Computed values

At the PBEsol level, Ge<sub>Sn</sub> in PdAgSn<sub>4</sub> [P4/mmm] (substituted fraction x = 1/16) shows an energy of substitution of 0.39 eV.

At the PBEsol level, Al<sub>Si</sub> (next to 3 Mo, 5 Si and 2 W) in W<sub>3</sub>MoGe<sub>2</sub>Si<sub>6</sub> [C2/m] (substituted fraction x = 1/18) shows an energy of substitution of 0.19 eV.

At the PET-MAD-S 1.6 (machine-learned potential) level, Cu substituting for Zn (next to 3 S and 1 Te) in Cd2Zn2S3Te [Pm] (1 in 8) shows an energy of substitution of 1.38 eV.

According to r2SCAN, Mg<sub>Zn</sub> in ZrAgZn<sub>2</sub> [Fm-3m] (substituted fraction x = 1/16) has an energy of substitution of 0.45 eV.

According to LDA, As<sub>S</sub> (site 1 of 5) in Pb<sub>4</sub>Sn<sub>2</sub>S<sub>5</sub>Se [Pm] (substituted fraction x = 1/20) (remark: doubtful) has an energy of substitution of 1.38 eV.

At the r2SCAN level, Sc substituting for Hf in HfMoFe4 [F-43m] (1 in 4) shows an energy of substitution of 0.47 eV.

According to r2SCAN, In substituting for Cu in chalcopyrite CuAlS2 [I-42d] (1 in 8) has an energy of substitution of 2.22 eV.

At the r2SCAN level, Nb<sub>Ge</sub> in thortveitite-type scandium pyrogermanate (substituted fraction x = 1/6) shows an energy of substitution of -1.57 eV.

According to optB88-vdW, Ag<sub>Nb</sub> in NbAu<sub>2</sub> [P6/mmm] (substituted fraction x = 1/9) (remark: doubtful: it includes the strain energy of another functional's geometry) has an energy of substitution of 1.26 eV.

According to PET-OMat-S (machine-learned potential), Pt substituting for S (site 1 of 3) in TiS3 [P21/m] (1 in 24) (remark: doubtful: it includes the strain energy of another functional's geometry) has an energy of substitution of 1.06 eV.

At the r2SCAN level, Pt<sub>Bi</sub> in rhombohedral perovskite BiAlO<sub>3</sub> (substituted fraction x = 1/8) shows an energy of substitution of 4.16 eV.

According to PBEsol, Cd<sub>Al</sub> in Ba<sub>2</sub>AlSbO<sub>6</sub> [Fm-3m] (substituted fraction x = 1/4) has an energy of substitution of 6.77 eV.

According to r2SCAN, Au<sub>Rh</sub> in Hf<sub>2</sub>RhAl<sub>3</sub> [R-3m] (substituted fraction x = 1/4) has an energy of substitution of 0.91 eV.

According to PBEsol, Ta<sub>Fe</sub> (next to 4 Fe and 4 Si) in gupeiite (triiron silicide) (substituted fraction x = 1/24) has an energy of substitution of 0.94 eV.

At the r2SCAN+rVV10 level, Si<sub>As</sub> (7-fold site) in CaAs<sub>2</sub> [Pnma] (substituted fraction x = 1/16) (remark: doubtful: it includes the strain energy of another functional's geometry) shows an energy of substitution of 1.00 eV.

At the PBEsol level, Cd<sub>Al</sub> in gadolinium aluminate perovskite (substituted fraction x = 1/8) shows an energy of substitution of 8.17 eV.

According to r2SCAN, La<sub>Ca</sub> in Ca<sub>2</sub>MgCu<sub>4</sub>Si<sub>3</sub> [C222] (substituted fraction x = 1/6) has an energy of substitution of -0.76 eV.

At the LDA level, Mo substituting for W (site 1 of 2) in W2VSnS8 [Cm] (1 in 4) (remark: doubtful: it includes the strain energy of another functional's geometry) shows an energy of substitution of -0.26 eV.

According to PET-OMat-S (machine-learned potential), Ti<sub>Nb</sub> in Nb<sub>2</sub>Pd [Fmmm] (substituted fraction x = 1/18) has an energy of substitution of -0.24 eV.

At the MS-B86bl level, Re<sub>Mo</sub> in MoCoNi<sub>2</sub>Si<sub>5</sub> [I-4m2] (substituted fraction x = 1/5) (remark: doubtful: it includes the strain energy of another functional's geometry) shows an energy of substitution of 0.68 eV.

At the PET-OMAD-S (machine-learned potential) level, Sn<sub>Al</sub> (site 2 of 5) in Ti<sub>2</sub>NbAl<sub>9</sub> [C2/m] (substituted fraction x = 1/27) shows an energy of substitution of 0.29 eV.

At the HSE06 level, Rb replacing K in orthorhombic perovskite potassium niobate (1 in every 6 substituted) (remark: doubtful: it includes the strain energy of another functional's geometry) shows an energy of substitution of 0.47 eV.

At the r2SCAN level, Nb<sub>Mo</sub> in TiMoN<sub>2</sub> [P6<sub>3</sub>/mmc] (substituted fraction x = 1/8) shows an energy of substitution of -1.65 eV.

At the HSE06 level, Li<sub>Ca</sub> in CaCu<sub>2</sub>O<sub>3</sub> [Pmmn] (substituted fraction x = 1/8) (remark: doubtful: the cells may differ in a second way, such as a distortion that only some of them made, so their differences needn't come from the stated change) shows an energy of substitution of 2.71 eV.

At the TM level, Zr<sub>Hf</sub> in HfTi<sub>4</sub>N<sub>5</sub> [I4/mmm] (substituted fraction x = 1/5) (remark: doubtful: it includes the strain energy of another functional's geometry) shows an energy of substitution of 0.27 eV.

According to r2SCAN, Ni<sub>Cu</sub> in BaCu<sub>2</sub>Al<sub>3</sub> [P6/mmm] (substituted fraction x = 1/12) has an energy of substitution of -0.12 eV.

At the SOGGA level, Ge substituting for Si (site 4 of 6) in Si11C [P-4m2] (1 in 44) (remark: doubtful: it includes the strain energy of another functional's geometry) shows an energy of substitution of 0.08 eV.

At the LDA level, Se<sub>P</sub> in Sc<sub>8</sub>P<sub>3</sub>S<sub>4</sub>O [R-3m] (substituted fraction x = 1/6) (remark: doubtful: it includes the strain energy of another functional's geometry) shows an energy of substitution of -0.02 eV.

According to PBEsol, Sb<sub>Ge</sub> in YPdZnGe<sub>2</sub> [I-4m2] (substituted fraction x = 1/10) (remark: doubtful) has an energy of substitution of 0.70 eV.

At the HSE06 level, Nb<sub>Ge</sub> (6-fold site) in orthorhombic CaGe<sub>2</sub>O<sub>5</sub> (substituted fraction x = 1/8) shows an energy of substitution of -2.19 eV.

At the PET-OMat-S (machine-learned potential) level, Na substituting for Ag in chalcopyrite AgAlS2 [I-42d] (1 in 10) shows an energy of substitution of -1.73 eV.

At the r2SCAN+D3(BJ) level, I<sub>Te</sub> (next to 1 Sn, 1 Ti and 1 Zr) in Zr<sub>2</sub>TiSnTe<sub>8</sub> [P2/m] (substituted fraction x = 1/16) shows an energy of substitution of -0.87 eV.